First-principles data

We ran r²SCAN+D3(BJ)-ATM on a neutral Te-on-Se antisite defect (site 2 of 5) in ordered In0.5Ga0.5Se0.625Te0.375 [Pm] (32-atom cell) and found that its calculated widest band gap in the vicinity of the Fermi level is 0.893 eV and its calculated energy gap between occupied and unoccupied states is 0.893 eV.

When the (010) facet of Sr2PbO4-type Cd2SnO4 (9.9 Å film) is calculated with DFT (PBEsol), the E_vac − E_CBM is 5.26 eV.

We ran DFT-LDA on the neutral In self-interstitial in InBi4Se7 [P-3m1] (36-atom cell, from the pure elements) (remark: doubtful: it includes the strain energy of another functional's geometry) and found that its E_f is -0.06 eV.

We ran r2SCAN meta-GGA on Pb6TeSe3Br4 [P1] and found that its formation enthalpy is -0.85 eV/atom.

When a Zr substitutional in fcc Au (1 in 27) is calculated with HSEsol, the DOS within ~0.4 eV of EF is 0.309 states/eV per atom.

We ran GAM on a neutral vacant S site in Co2AuS4 [I4_1/amd] (28-atom cell, from the pure elements) (remark: doubtful: it includes the strain energy of another functional's geometry) and found that its E_f is 0.42 eV.

When Co2FeGe [Pm-3m] is calculated with HSE06 hybrid DFT, the calculated energy band gap is 0.00 eV.

We ran HISS on the (100) facet of Au4Cu4In [I4/m] (8.0 Å film) and found that its calculated energy band gap is 0.00 eV.

We ran r2SCAN meta-GGA on Ga2AlN2As [Imm2] and found that its a is 3.443 Å, its lattice parameter b is 3.473 Å and its unit-cell parameter c is 14.39 Å.

When Ti4AlSb [C2/m] is calculated with DFT (PBEsol), the elastic Debye temperature θD is 443.0 K.

We ran r2SCAN meta-GGA on a neutral Ni-on-Pt antisite in CoPtNi2 [P4/mmm] (32-atom cell, from the pure elements) and found that its E_f is 0.62 eV.

We ran MVS on ZnCdSe2 [Pmn21] and found that its absorption edge at α = 10 μm⁻¹ is 3.694 eV, its reflectance (589 nm) is 17.77 %, its RI at 589 nm is 2.457, its optical constant k at λ = 589 nm is 0.001, its RI at 193 nm is 2.230 and its optical constant k at λ = 193 nm is 1.466.

When Sb on the Sn site (site 1 of 2) in MoReSn2S8 [P1] (1 in 6) is calculated with HSE06 hybrid DFT (remark: doubtful: it includes the strain energy of another functional's geometry), the substitution energy is 0.56 eV.

When TaAlCo2Cu2 [Imm2] is calculated with vdW-DF3-opt1, the calculated energy band gap is 0.00 eV.

We ran HSE12s on a neutral vacant Cu site (site 4 of 6) in Cu11Ga3 [Pm] (28-atom cell) and found that its DOS within ~0.4 eV of EF is 0.241 states/eV per atom.

We ran r2SCAN meta-GGA on a neutral Na interstitial in NaBiHf2O6 [Imm2] (30-atom cell) and found that its total magnetization of the cell is 1 μB.

When K on the Ca site in alpha-CaF2 (25% K) is calculated with PBEsol+D3(BJ), the total magnetization of the cell is 1 μB and the largest local magnetic moment (spin contribution) is 0.114 μB.

We ran HSE12s on the (010) facet of ScHfAu4 [C2/m] (5.3 Å film) (remark: doubtful: it includes the strain energy of another functional's geometry) and found that its E_surf is 1.91 J/m².

We ran r2SCAN meta-GGA on the (11-20) surface of Y2Ga2Se [R-3m] (4.1 Å film) and found that its workfunction is 3.68 eV.

When Al substituting for Si in Ir2Si [Pnma] (1 in 8) is calculated with DFT (PBEsol), the substitution energy is -0.03 eV.

When a neutral interstitial Ne atom in CsScHgF6 [P312] (27-atom cell, from the pure elements) is calculated with SevenNet-0 (machine-learned potential), the E_f is -0.20 eV.

We ran r²SCAN+D3(BJ) on the (100) surface of VAlO3 [P21/m] (4.9 Å film) (remark: not the ground state) and found that its IP is 4.77 eV.

We ran HISS on the (010) facet of AgNi2GaF8 [Cmmm] (10.1 Å film) and found that its E_vac − E_CBM is 3.60 eV.

We ran MACE-MPA-0 (machine-learned potential) on Ti2V2SiC2 [C2/m] (remark: doubtful: it relaxed to a cell whose proportions differ from the given one's by over 8%) and found that its vt (polycrystal) is 3.924 km/s and its elastic Debye temperature θD is 549.5 K.

When Cr3W3B8 [P-1] is calculated with DFT (PBEsol), the formation enthalpy is -0.40 eV/atom.

We ran PET-OMat-S (machine-learned potential) on Br on the I site (next to 1 Ca and 2 Sr) in ordered Sr0.5Ca0.5I2 [P2/m] (1 in 16) (remark: doubtful: it includes the strain energy of another functional's geometry) and found that its substitution energy is -0.64 eV.

When Hf5In [P4/mmm] is calculated with AM05, the DOS within ~0.4 eV of EF is 1.095 states/eV per atom.

We ran DFT-LDA on Sr8N4O [F-43m] and found that its calculated energy band gap is 0.31 eV.

When the (110) facet of La2Pd2O5 [P4_2/m] (9.4 Å film) is calculated with r2SCAN meta-GGA, the E_surf is 1.25 J/m².

We ran PET-OMat-S (machine-learned potential) on La3YBi3Sb [Amm2] and found that its formation enthalpy is -1.05 eV/atom.

We ran r²SCAN+rVV10 on MgCd3S3Se [Cm] and found that its mh* (harmonic average over directions) is 0.412 m_0.

We ran PBE0 on Re substituting for Mn in Sr3Mn2O7 [I4/mmm] (1 in 8) (remark: not the ground state) and found that its calculated energy gap between occupied and unoccupied states is 0.000 eV, its total magnetization of the cell is 24 μB and its largest local magnetic moment (spin contribution) is 3.372 μB.